Computed values

Within r2SCAN+rVV10, a random substitutional alloy of MoS1.5Te0.5 [P63/mmc] is found to have a formation enthalpy of -0.80 eV/atom. When ZnMoO4 (P-1) is measured, the formation enthalpy is -1139.7 kJ/mol. alpha-zinc molybdenum oxide was studied in r²SCAN, where its formation enthalpy equals -1.98 eV/atom. Y3VO6 [R-3] was studied in r2SCAN+U, where its formation enthalpy equals -3.60 eV/atom. A random alloy of Sr2V0.625Ti0.375O4 [I4/mmm] was studied in r2SCAN+U, where its formation enthalpy equals -3.15 eV/atom. A random substitutional alloy of Cd0.75V0.25S [P63mc] was studied in r2SCAN+rVV10, where its formation enthalpy equals -0.77 eV/atom. Within r²SCAN, a random substitutional alloy of Cu3AsS3.583Se0.417 [I-42m] is found to have a formation enthalpy of -0.27 eV/atom. A random substitutional alloy of V0.5Pd0.5F3 [C2/c] was studied in r2SCAN+U, where its formation enthalpy equals -2.36 eV/atom. Experimentally, Co9Se8 (Fm-3m) has a formation enthalpy of -617.6 kJ/mol (298.15 K, direct synthesis calorimetry). Within r²SCAN, Co9Se8 [Fm-3m] is found to have a formation enthalpy of -0.20 eV/atom. Within r2SCAN+rVV10, a random substitutional alloy of ZnSnSb0.208P1.792 [I-42d] is found to have a formation enthalpy of -0.23 eV/atom. Within r²SCAN, a random substitutional alloy of ZnSn0.875Ge0.125P2 [I-42d] is found to have a formation enthalpy of -0.27 eV/atom. dititanium trisulfide [C2/m] was studied in r²SCAN, where its formation enthalpy equals -1.62 eV/atom. Within r2SCAN+U, a random alloy of LuV0.375Ni0.625O3 [Pnma] is found to have a formation enthalpy of -2.86 eV/atom. Within r²SCAN, tetragonal scheelite BiVO4 [I41/a] is found to have a formation enthalpy of -2.12 eV/atom. barium metaphosphate [P212121] was studied in r²SCAN, where its formation enthalpy equals -2.74 eV/atom. A random substitutional alloy of LaTi0.5Rh0.5O3 [Pnma] was studied in r2SCAN+U, where its formation enthalpy equals -3.06 eV/atom. WVTe4 [Cm] was studied in r2SCAN+rVV10, where its formation enthalpy equals -0.23 eV/atom.